compound & symmetry & system & functional & remark & result \\
\hline
bare Cu(111) versus methylated amorphous SiO$_{2}$ (SiOCH model) with 2.8 Si-CH$_{3}$ per nm² and 1.4 OH per nm² & - & initial uptake of bis(ethylcyclopentadienyl)ruthenium after the inhibitor butylphosphonic acid (100 Pa; a layer with a one-molecule gap in each cell wherever it stays, which leaves SiOCH with none), precursor gas at 10 Pa & transition-state theory on r2SCAN+rVV10 (no better than guessing on published processes) & this method missed its lab check on sticking probabilities; first steps on ideal surfaces, not a film's selectivity; one patch of a glass that a learned potential made; the slab may have a lower form; this approach missed its lab check on selectivity; uptake on Cu(111) is rough; uptake on SiOCH may be too high & log10 of the uptake rate on Cu(111) over that on SiOCH (250 °C) -5.5; log10 of the uptake rate on Cu(111) over that on SiOCH (350 °C) -5.3 \\
CH$_{3}$C(CH$_{2}$)C(C)CH$_{2}$ on Ru(10$\bar{1}$5) & - & - & rev-vdW-DF2 & this method missed its lab check & formation energy (against CH4(g) and H2(g)) 3.50 eV \\
clean C54-TiSi$_{2}$(001) & - & HfCl4 adsorbed on a full inhibitor layer of 3-hexyne (bound by hexyne → C6H9* + H*; 2.6 per nm²), less one molecule per cell,, lateral cell area: 1.57 nm² & transition-state theory on optB88-vdW//r2SCAN+rVV10 & not checked against measurements; the slab has a lower form; with estimated vibrations & Arrhenius activation energy of molecular desorption (250 °C) 3.06 eV; log10 of the rate constant of molecular desorption in s⁻¹ (150 °C) -18.8; log10 of the rate constant of molecular desorption in s⁻¹ (250 °C) -11.9; log10 of the rate constant of molecular desorption in s⁻¹ (350 °C) -7.1 \\
the gas-phase reaction [InH2(OMe)]2 → 2 InH2(OMe) & - & - & PBE0-D3(BJ) & not checked against measurements & dissociation enthalpy at 298 K 196.6 kJ/mol; reaction entropy at 298 K and 1 bar 184 J/(mol K) \\
bare AlN(10-10) & - & ordered monolayer of the thiol C8H18S (R-SH → RS* + H*, R = octyl, H* on a surface anion) & rev-vdW-DF2 & this kind of calculation missed its lab check & packing density with the lowest energy per molecule (out of 2.59, 3.24 and 4.32) 3.24 molecules/nm² \\
bare, unpassivated (110) RuAl & - & O atom (in CO; bonded to C) of reacted Cr(CO)6 (split into C5CrO5 (on Al and Ru) and CO (on Al and Ru)), θ = 1.00 nm⁻² & RPBE ΔSCF on r2SCAN+rVV10 geometries & its lab check passed, but had no case like this; other products may be lower & core-level O 1s binding energy (from the Fermi level, calibrated to one measured line) 530.73 eV \\
gaseous OsI4⁺ & - & doublet, cation of: osmium tetraiodide & ωB97M-V//ωB97X-D3(BJ) & the ion may have a lower form & electronic energy of the quartet relative to the doublet 0.23 eV \\
polar orthorhombic HfO$_{2}$ with Ce substituting for 12.5% of the cations & - & cell and ions relaxed to zero stress, single Hf$_{28}$Ce$_{4}$O$_{64}$ SQS cell & r2SCAN+rVV10 & - & mean Bader charge of Ce 2.41 e; mean Bader charge of Hf 2.73 e; mean Bader charge of O -1.35 e \\
ferroelectric Pca2_1 Hf$_{0.5}$Zr$_{0.5}$O$_{2}$(001) film sandwiched between W(110) electrodes under short-circuit conditions & - & 8 cation layers thick, ordered alloy, bcc W strained to match the film, abrupt interfaces, single domain, polarization relative to cubic fluorite, 1/2 extra O per outermost cation at the top interface, P pointing toward that interface & PBEsol with a finer k-mesh on r2SCAN+rVV10 geometries & not checked against measurements; includes any change in the interface's reconstruction & energy change from the stoichiometric interface (relative to O2 at 0 K, uncorrected) -4.01 eV per O added \\
interstitial O$_{2}$ molecule in amorphous In-Ga-Zn oxide (In:Ga:Zn = 1:3:2) & - & at a site beside a void where it rests at charge 0 as a triplet O2 molecule, with O bonded to In at 2.39 Å, and O bonded to Zn at 2.41 Å & HSE06 (relaxed in HSE06) & a learned potential made the glass; not checked against measurements, and a related check on crystals missed; one site in one model & effective correlation energy U 0.35 eV \\
amorphous In-Ga-Zn oxide (In:Ga:Zn = 2:1:2) & - & H atom (neighbours In at 1.86 Å (which has 5 O), In at 1.96 Å (5 O); nearest O at 2.63 and 2.71 Å) at interstitial H (charge -1; as H on metal; nearest metals In at 1.9 Å, In at 2.0 Å, Zn at 3.1 Å, Zn at 3.3 Å and Zn at 3.5 Å) & LAK on r2SCAN geometries & such values missed their lab check, which had only other elements; a learned potential made the glass; usually not the lowest form at this charge; includes a lasting rearrangement of the glass & quadrupole coupling C_Q of ²H 0.069 MHz; field-gradient asymmetry η 0.07 \\
gaseous Rh(Me-amd)(cod) & - & name: (1,5-cyclooctadiene)(N,N'-dimethylacetamidinato)rhodium & ωB97M-V without VV10//ωB97X-D3(BJ) & not checked against measurements & mean static electronic polarizability 28.0 Å³ \\
wurtzite GaN & P63mc & Mg on Ga's site next to a vacancy of N, charge 0 & DFT-r2SCAN & such values missed their lab check, which had only other elements & initial-state Ga 2p binding-energy shift from the perfect crystal (one atom 2.4 Å from the defect's centre) 0.59 eV; initial-state Ga 2p binding-energy shift from the perfect crystal (mean over 2 atoms 2.5 Å from the defect's centre) 0.60 eV; initial-state Ga 2p binding-energy shift from the perfect crystal (mean over 3 atoms 4.0 Å from the defect's centre) -0.14 eV \\
gas-phase reaction Hf(OMe)4 + H2S → Hf(OMe)3(SH) + MeOH & - & - & transition-state theory on ωB97M-V//PBE0-D3(BJ) & not checked against measurements; the saddle lies below the separated products; the barrier from the reactants' complex may be much higher & log10 of the rate per molecule in s⁻¹ under 100 Pa of the co-reactant (200 °C) 1.0; log10 of the rate per molecule in s⁻¹ under 100 Pa of the co-reactant (300 °C) 1.4; log10 of the rate per molecule in s⁻¹ under 100 Pa of the co-reactant (400 °C) 1.7 \\
amorphous oxide of In and Zn in the atomic ratio 5:1 & - & In atom (neighbours O at 2.06, 2.09, 2.13, 2.16 and 2.35 Å; nearest metal In at 3.24 Å; 2.16 Å from the defect) at an O vacancy (charge +1; the missing O was bonded to 3 In; nearest metals In at 1.8 Å, In at 2.0 Å, In at 2.2 Å, In at 3.6 Å and In at 3.6 Å) & LAK on r2SCAN geometries & not checked against measurements; a learned potential made the glass; the isotropic part lacks core polarization; this form is never the stable one in HSE06 & isotropic ¹¹⁵In hyperfine coupling -78.1 MHz; principal ¹¹⁵In hyperfine value (smallest in size) -47.0 MHz; principal ¹¹⁵In hyperfine value (middle in size) -91.4 MHz; principal ¹¹⁵In hyperfine value (largest in size) -95.8 MHz \\
chlorinated monoclinic HfO2(-111), with 2.3 terminal Cl and 6.9 bridging Cl per nm² & - & reaction Cl* + BuSH → SBu* + HCl (BuSH = butanethiol), 1.31 nm² cell, gas at 10 Pa & transition-state theory on HSE06-D3(BJ)//r2SCAN+rVV10 & not checked against measurements; includes the strain of a crowded layer & Arrhenius activation energy of desorption of the gaseous product (250 °C) 0.32 eV; log10 of the rate constant of desorption of the gaseous product in s⁻¹ (250 °C) 11.6 \\
the aqueous cleavage of the Si-O bond of Si(OSi(OH)3)2(OH)-OSi(OH)3 (a cluster model of SiO2) by water & - & 3 further explicit waters, in pure water, associative path & B3LYP-D4/C-PCM & this method missed its lab check & Gibbs energy rise at 25 °C (between the two points that set ωB97M-V's barrier) 78.1 kJ/mol \\
RuF(CO)⁻ + CO⁺ ion-pair channel of gas-phase RuF(CO)$_{2}$ under electron impact & - & - & CCSD(T)//ωB97X-D3(BJ) & not checked against measurements & thermochemical threshold energy at 0 K 13.87 eV \\
the gas-phase reaction Ru(cymene) + Si(OH)4 → RuH(OSi(OH)3)(cymene) & - & second reactant: a molecular model of a silanol, in a model with no Si-H; surface modeled: silica; cymene: p-cymene & ωB97M-V//ωB97X-D3(BJ) (ωB97X-V for some structures) & another of the model's groups binds in the highest saddle, which may lie too low & Eckart tunneling factor at the highest transition state (100 °C, singlet path) 1; Eckart tunneling factor at the highest transition state (200 °C, singlet path) 1; Eckart tunneling factor at the highest transition state (300 °C, singlet path) 1; Eckart tunneling factor at the highest transition state (400 °C, singlet path) 1 \\
non-crystalline InGaZnO$_{4}$ formed by cooling at 270 kelvin per picosecond & - & In atom (with a share of the trapped electrons; neighbours O at 2.15, 2.20, 2.20, 2.21 and 2.56 Å; nearest metal In at 2.80 Å; 4.25 Å from the defect) at interstitial H (charge -1; as a hydroxyl; nearest metals Ga at 2.3 Å, Ga at 2.8 Å, In at 3.3 Å, In at 3.3 Å and In at 3.6 Å) & DFT-r2SCAN & such values missed their lab check, which had only other elements; a learned potential made the glass; metals trap two of the electrons, and in HSE06 such forms are almost never as stable as charge +1; the sign means little, as η is near 1 & quadrupole coupling C_Q of ¹¹⁵In -111 MHz; field-gradient asymmetry η 0.79 \\
gaseous AlCl(SH)⁺ & - & singlet, cation of: chloro(sulfanyl)aluminium & ωB97X-D3(BJ) & - & zero-point energy 0.299 eV \\
second intermediate in the aqueous oxidation of the Si-Sn bond of Si(OH)3-SnH3 (a cluster model of SiGeSn) by H2O2 & - & 3 further explicit waters, etchant at 1 mol/L, multistep oxidation; at this point: with the bond broken and a new group on the center & ωB97M-V/SMD//B3LYP-D4 & - & intrinsic atomic orbital charge on the central Si 1.96 e; intrinsic atomic orbital charge on the leaving Sn -0.17 e \\
monoclinic (P21/c) ZrO2 with Ta on 3.12% of the cation sites and N on 1.56% of the anion sites & - & stress-free, one quasi-random Zr31TaO63N cell & DFT-r2SCAN & not checked against measurements & shortest edge of the pseudocubic cell 5.149 Å; middle edge of the pseudocubic cell 5.216 Å; longest edge of the pseudocubic cell 5.332 Å \\
hydroxylated α-Al$_{2}$O$_{3}$(0001) (15.3 bridging OH/nm²) & - & surface Al atom (bonded to 5 O; 1.4 Å below the adsorbate-free surface's top heavy atom) beside intact adsorbed TaCl5, θ = 0.73 nm⁻² & HSE06 ΔSCF on r2SCAN+rVV10 geometries & its lab check passed, but had no case like this; its calibration, in a metal, may not carry over; a bond of the surface opens & core-level Al 2p3/2 binding energy (from the vacuum level of the adsorbate-free surface, calibrated to one measured line) 77.89 eV \\